DFT results

| crystal | method | free energy of segregation to grain boundaries [eV] | segregation energy at the deepest site [eV] | volume added per dissolved atom [Å³] |
|---|---|---|---|---|
| P in Au at 450 K | r2SCAN meta-GGA | -0.723 | -0.772 | 2.147 |
| N dissolved in Ni at 650 K | r2SCAN meta-GGA | -0.719 | -1.012 | 7.550 |